crystal, space group, system, functional, remark, result
Cl substituting for Ti at the coincidence interface of C54 TiSi2(001) with Ru(0001), -, "interfacial solute concentration 1 atom per 0.79 nm², surface meshes matched 1:3, azimuthal rotation 29.9°, epitaxial strains in Ru of 2% and 1.4%, Miller indices for a < b < c", DFT-PBEsol, "not checked against measurements; an idealized interface, with no sites tried inside the Ru", energy change on moving the solute from a substitutional site in bulk TiSi2 to the most stable segregation site -1.23 eV
wurtzite AlN, -, "Sn_Al, energetically preferred configuration in each charge state", DD-r2SCAN, not checked against measurements, "relaxation volume (charge state -1, electron reservoir at the VBM) 14.2 Å^3; relaxation volume ΔV_rel of the -1 charge state, Fermi energy at the conduction band edge 7.2 Å^3; ∂E^f/∂ε_biax, (001) plane, tensile ε > 0, q = -1, EF = VBM -289 meV/%; formation energy strain slope, uniaxial tension ∥ [100], q = -1, EF − E_VBM = 0 -103 meV/%"
isolated slab with 5 metal-atom layers built from bulk P21/c HfO2 in the (-111) orientation, -, 4 O replaced by NH on each surface per 44 Å² cell, r2SCAN+rVV10, not checked against measurements, mean bond distance from surface N to its 4 nearest-neighbor cations 2.12 angstrom; average net atomic charge (Bader) of surface nitrogen with 4 cation neighbors -1.70 e; average M–NH bond length for surface NH coordinated to 3 cations 2.25 angstrom; average Bader charge of surface NH bonded to 3 cations -1.25 e; average M–NH2 bond length for surface NH2 coordinated to 2 cations 2.30 angstrom; average Bader charge of surface NH2 bonded to 2 cations -0.64 e
amorphous InGaZnO4 of low density (5.53 g/cm³), -, "O atom (of a hydroxyl; neighbours Ga at 2.12 Å (which has 5 O), In at 2.23 Å (6 O), In at 2.27 Å (5 O); H at 0.964 Å; 0.96 Å from the defect) at interstitial H (charge +1; as a hydroxyl; nearest metals In at 2.6 Å, Ga at 2.6 Å, In at 3.0 Å, Ga at 3.0 Å and Zn at 3.5 Å), 1 eV broadening, energy scale calibrated to ZnO's measured peak", r2SCAN with a full core hole, not checked against measurements; a learned potential made the glass; includes a lasting rearrangement of the glass, "O K-edge XANES peak height (absolute cross section, peak 1 of 2) 1.57 Mb; X-ray absorption cross-section σ at the 2nd of 2 O K-edge peaks 0.68 Mb"
polar orthorhombic (space group No. 29) ZrO2 co-substituted with La (6.25% of cation sites) and Y (6.25% of cation sites) plus compensating O-site vacancies (3.12% of O sites), -, "zero pressure, one Zr28La2Y2O62 SQS", DFT-HSE06, not checked against measurements; the polar phase is strongly distorted, average high-frequency dielectric constant ε∞ 4.55
amorphous BN with sp² bonding, -, "reaction B-N + H2 → B-H + H-N of one molecule with one B-N bond, mean of representative bonds, n = 3", rev-vdW-DF2 on r2SCAN+rVV10 geometries, the same calculation in r2SCAN+rVV10 missed its lab check on reaction energies; the glass is a bond-switching model; at some sites the attacked bond doesn't fully break, "ΔE_rxn (vs. free molecule + empty glass, negative = favourable) 0.49 eV"
Si(100)-(2×1) with one NH2 and one H coadsorbed on each dimer in a non-alternating arrangement along the row, -, "Cl atom (bonded to Si of the surface; accepting an H bond from N) of reacted SiH2Cl2 (split into ClH4NSi (with NH2 from the slab, with no bond to the surface) and Cl (on Si)), coverage = 0.85/nm2", PBEsol ΔSCF on r2SCAN+rVV10 geometries, "its lab check passed, but had no case like this; other products may be lower", Cl 2p3/2 core-electron binding energy (CEBE) from the adsorbate-free substrate's vacuum level on a scale anchored to one measured line 203.38 eV
CH3I surface species on a RuAl(100) slab with aluminum termination, -, -, optB88-vdW//rev-vdW-DF2, the same calculation in rev-vdW-DF2 missed its lab check on binding energies, harmonic Gibbs free energy of adsorption at 10 Pa and 200 °C 0.54 eV; harmonic Gibbs free energy of adsorption at 10 Pa and 300 °C 0.75 eV; harmonic Gibbs free energy of adsorption at 10 Pa and 400 °C 0.95 eV
H_i near the a-HfO2/a-Al2O3 interface, -, "depth of 0.3 Å in amorphous Al2O3 from interface 2, 1 O neighbor(s) in charge state +1, 2 Hf neighbor(s) in charge state -1, EF = E_VBM of a-HfO2, referenced to molecular H2", DFT-r2SCAN, one site in one model; not converged with the cell's size; not checked against measurements, defect formation energy E_f for q = -1 3.01 eV
clean W(110), -, "Cl atom (in ClSi; bonded to Si) of reacted Si2Cl6 (split into ClSi (on W), Cl2Si (on W) and 3 × Cl (on W)), coverage = 0.88/nm2", r2SCAN ΔSCF on r2SCAN+rVV10 geometries, not checked against measurements; other products may be lower, "Cl 2p3/2 core-level shift (CLS) from Cl bound to Si in gas-phase Si2Cl6 after conversion to the vacuum scale by adding the adsorbate-free surface's work function -2.53 eV; Cl 2p3/2 binding-energy shift excluding final-state relaxation, relative to Cl bound to Si in gaseous Si2Cl6 and aligned to the vacuum level by adding the adsorbate-free work function -0.29 eV; final-state term of ΔBE(Cl 2p3/2) vs. Cl bonded to Si in gas-phase Si2Cl6, after adding the work function Φ of the adsorbate-free surface -2.24 eV"
parallel-aligned InSe homobilayer with AbbA-BccB stacking order, -, "in-plane lattice strained -2% along both axes, site letters run upward, cations lowercase and anions uppercase", DFT (LDA), not checked against measurements, calculated band gap Eg 1.40 eV
HCOOH adsorbed on bare rutile-phase TiO2(110), -, "coverage 0.87 per nm², reacted: split into CHO2 (on Ti) and H (on O), 1 O-H bond opened", ωB97M-V//r2SCAN+rVV10, depends on the slab's thickness; other products may be lower, reactive adsorption energy from the gas (negative if exothermic) -2.27 eV
clean Cu(111), -, "reaction Hf(NMe2)4 → C8H23HfN4* + H* (by C-H scission; Hf(NMe2)4 = tetrakis(dimethylamido)hafnium) at a full inhibitor layer of acetylacetone (enol) (bound by Hacac → C5H7O2* + ½ H2; 2.7 per nm²), less one molecule per cell,, slab cell with a surface area of 1.48 nm²", optB88-vdW//r2SCAN+rVV10, "not checked against measurements; no path to this product was searched; the inhibitors move aside, over an unknown barrier", "reaction energy to the adsorbed products, relative to the separated reactants -0.41 eV"
PH3 on Ru(0001) with one hcp-hollow O per four surface Ru atoms in a (2×2) arrangement, -, "coverage 0.99 per nm², reacted: split into PH2 (on Ru) and H (on Ru), 1 P-H bond opened", vdW-DF2, not checked against measurements; other products may be lower, reactive adsorption energy from the gas (negative if exothermic) -0.89 eV
4H-SiC, -, "H_i–H_i, 4H polytype, charge -1, spin 1/2, about C1 symmetry, nucleus: C with 4 Si at 1.86 to 1.90 Å and 1 H at 2.00 Å, 2.0 Å from the atom with the most spin", PBEsol on HSE06 geometries, this charge is never the stable one, ¹³C Fermi contact term a 16.9 MHz; dipolar ¹³C hyperfine coupling constant T (A∥ = a_iso + 2T) 6.18 MHz; net unpaired spin inside the atomic Voronoi polyhedron 0.059 electrons
(0001)-oriented β-Si3N4 with surface concentrations of 6.0 × 10¹⁴ NH2/cm² and 6.0 × 10¹⁴ NH/cm², -, "Mo atom (in F5Mo; bonded to 5 F, and to N of the surface) of the adsorbed product of the step N-H* + MoF6 → N-MoF5* + HF, coverage = 0.67/nm2", r2SCAN on r2SCAN+rVV10 geometries, "the product may have lower forms; less sure, as electrons probably drifted into a level that the hole pulls down", "final-state Bader charge of Mo, including the core-hole charge 2.64 e; number of electrons gained by the adsorbate on core-hole formation from Bader analysis, which overestimates the charge transfer 0.73"
amorphous In-Ga oxide (In:Ga = 3:1), -, "O atom (bonded to 3 In and 1 Ga; 3.91 Å from the defect) at an O vacancy (charge +2; the missing O was bonded to 4 In; nearest metals In at 2.3 Å, In at 2.3 Å, In at 2.5 Å, In at 3.0 Å and In at 3.2 Å)", DFT-r2SCAN, "not checked against measurements; a learned potential made the glass; includes a lasting rearrangement of the glass; without the cell's charged background, about 0.2 eV higher per unit of positive charge; with the core hole its sign may differ", "initial-state contribution to the O 1s binding energy shift from the average over O atoms in the defect-free film 0.14 eV; O 1s binding energy shift without final-state effects, relative to the same atom in the absence of the defect -0.15 eV"
a-InGaZnO (In:Ga:Zn = 3:1:1), -, "O atom (bonded to 2 In and 1 Ga; 3.35 Å from the defect) at an O vacancy (charge +2; the missing O was bonded to 3 In; nearest metals In at 2.6 Å, In at 2.6 Å, In at 2.7 Å, In at 3.1 Å and In at 3.5 Å)", HSE06 on r2SCAN geometries, such values missed their lab check; a learned potential made the glass, C_Q (e²qQ/h) of ¹⁷O 5.77 MHz
amorphous SiO2 with 4.1 OH/nm², -, "bis(tert-butylimido)bis(dimethylamido)molybdenum adsorbed on a full inhibitor layer of bis(dimethylamino)dimethylsilane (bound by SiMe2(NMe2)2 + H* → SiC4H12N* + C2H7N; 2.1 per nm²), less one molecule per cell,, slab cell with a surface area of 1.45 nm²", transition-state theory on optB88-vdW//r2SCAN+rVV10, not checked against measurements; one patch of a glass that a learned potential made; the reference layer relaxed to a lower form; the slab has a lower form; with estimated vibrations, "kB T² d ln k_des/dT for molecular desorption at 250 °C 1.16 eV; lg(k_des/s⁻¹), molecular desorption, T = 150 °C 5.9; lg(k_des/s⁻¹), molecular desorption, T = 250 °C 8.6; lg(k_des/s⁻¹), molecular desorption, T = 350 °C 10.3"
non-crystalline La2Si2O7, -, "reaction Si-O + H2O → Si-OH + H-O of one molecule with one Si-O bond, at a representative 1.6 Å Si–O bond, with the attacked Si coordinated by 4 O, and the leaving O by 1 Si and 2 La at 124° and 134° to that bond", r2SCAN on r2SCAN+rVV10 geometries, "barely checked against measurements; a learned potential made the glass; other bonds change too; probably about 0.2 eV too low, to judge by coupled cluster on molecules; the search is unsure in glasses with a metal; the highest of 3 saddles; a higher saddle may lie on the way", transition-state energy relative to the gas-phase molecule and pristine glass 1.21 eV
gas-phase reaction Zn(SMe)2 → Zn(SMe) + SMe, -, -, PBE0-D3(BJ), not checked against measurements, BDE at 298 K 309.0 kJ/mol; ΔS_rxn at 298 K and 1 bar 163 J/(mol K)
tetragonal (P42/nmc) HfO2 with uncompensated O vacancies on 4.69% of the O sites, -, "relaxed lattice, Hf32O61 simulation cell", DFT-HSE06, not checked against measurements, shortest pseudocubic lattice parameter 5.048 angstrom; intermediate pseudo-cubic cell parameter 5.050 angstrom; maximum pseudocubic lattice parameter 5.178 angstrom
BaTaSe3, P63/mmc, r2SCAN structure, r2SCAN + Boltzmann transport with a constant relaxation time, "this method missed its lab check on Hall coefficients for a constant mean free path; without dispersion, so weakly bound layers or chains may lie too far apart; so anisotropic that a polycrystal's value can lie far from the mean", "ordinary RH at 295 K (H ∥ a, low-field limit, negative if electron-like) -3.58 ×10⁻¹⁰ m³/C; weak-field ordinary Hall constant at 295 K for a c-axis field (positive if hole-like) -53.8 ×10⁻¹⁰ m³/C; ordinary Hall effect (OHE) coefficient averaged over orientations at 295 K (weak field, negative for electrons) -20.3 ×10⁻¹⁰ m³/C"
Cl adatom on the Si-terminated (111) surface of CoSi2, -, -, optB88-vdW//rev-vdW-DF2, the same calculation in rev-vdW-DF2 missed its lab check, adsorption energy (negative values indicate binding) -3.16 eV; formation energy referenced to gas-phase HCl and H2 -0.96 eV
TaAs, I41md, "freestanding [100]-oriented nanowire, 1.64 nm in diameter,, 42 atoms per unit cell, composition Ta21As21", PBEsol on rescaled r2SCAN geometries, "partly reconstructed from the ideal cut; functionals differ widely on its moments; its moments gain little, and may vanish with more k-points", "electronic density of states at the Fermi energy, N(EF) 0.546 states/(eV atom)"
(001)-oriented polar orthorhombic ZrO2 (space group Pca2_1) between short-circuited nitrogen-terminated TaN(111) electrodes, -, "8 cation planes thick, rock-salt TaN strained to fit the film, abrupt single-domain model, polarization counted from cubic fluorite, polarity named as it started, at the interface that the polarization points toward", r2SCAN+rVV10, "not checked against measurements; the film didn't stay uniform, so its phase and any polarization are only the starting ones; an electrode reconstructed; the film reconstructed here", "interlayer spacing between the last cation layer of the film and the first electrode layer 1.89 angstrom; buckling of the first electrode layer 0.29 angstrom; Bader charge summed over the near half of the electrode, per interface area -3.83 e/nm²; average atoms-in-molecules (AIM) charge q(O) of the film's outermost oxygen -1.27 e; signed distance from the film's outermost cation plane to its outermost oxygen atom (outward positive) 0.22 angstrom"
amorphous Ga-Zn-O with Ga:Zn = 5:1, -, "Ga atom (neighbours O at 1.80, 1.83, 1.88 and 1.90 Å; nearest metal Ga at 3.06 Å; 4.47 Å from the defect) at an O vacancy (charge +1; the missing O was bonded to 3 Ga; nearest metals Ga at 1.7 Å, Ga at 1.7 Å, Ga at 1.9 Å, Ga at 3.2 Å and Zn at 3.3 Å)", LAK on r2SCAN geometries, not checked against measurements; a learned potential made the glass; the isotropic part lacks core polarization; this form is never the stable one in HSE06, ⁶⁹Ga isotropic hyperfine coupling constant 175 MHz; ⁶⁹Ga hyperfine tensor principal component with the smallest absolute value 167 MHz; ⁶⁹Ga hyperfine tensor eigenvalue of second-largest magnitude 168 MHz; principal ⁶⁹Ga HFCC (largest in magnitude) 191 MHz
gaseous ScCl2(OEt), -, name: dichloro(ethoxo)scandium, ωB97M-V//ωB97X-D3(BJ), not checked against measurements, IP_vert 10.67 eV; IE_ad 9.84 eV; VEA 0.94 eV; adiabatic electron affinity 1.24 eV; first VDE of the corresponding monoanion 1.48 eV
Al, Fm-3m, "substitutional Ru-Ru pair on Al sites, cell with 108 lattice sites, actual separation 4.83 Å, nominal site separation 4.88 Å, 2 mutual host neighbours", PBEsol on rescaled r2SCAN geometries, "the same calculation in r2SCAN missed its lab check on indium's pairs in Cu and Ag; takes r2SCAN's k-mesh correction, which is too large for this functional; the interaction reaches far, so further shells and periodic images may matter; may not be converged with the k-mesh", pair binding energy (positive when binding is favorable) 0.192 eV
bare (100) face of TiN, -, "S atom (bonded to H and C, and to Ti of the surface) of intact adsorbed BuSH, coverage = 0.86/nm2", r2SCAN on r2SCAN+rVV10 geometries, -, "Bader charge on S in the ground state -0.04 e; final-state Bader charge of S, including the core-hole charge -0.20 e; number of electrons gained by the adsorbate on core-hole formation from Bader analysis, which overestimates the charge transfer 0.86"
vacant O site near the boundary between non-crystalline Al2O3 and non-crystalline InGa3Zn2O8, -, "3.2 Å from interface 1 in a-Al2O3, coordinated by 4 Al", DFT-HSE06, one site in one model, "net spin magnetic moment in charge state +1 1 μ_B; nearest Al–Al spacing across the vacancy for q = +1 2.77 angstrom; largest local magnetic moment by Hirshfeld analysis, on Al, charge state +1 0.24 μ_B"
Ga vacancy with added H near the interface of amorphous HfO2 on amorphous InGa3Zn2O8, -, 3.0 Å into the a-InGa3Zn2O8 from interface 1, DFT-r2SCAN, one site in one model; includes a wider rearrangement of the stack; the passivant doesn't stay bonded at the defect; its depth differs with its charge; not checked against measurements, "passivation reaction energy referenced to H2 molecules, with the Fermi level at mid-gap of amorphous InGa3Zn2O8 (negative = exothermic) -1.88 eV"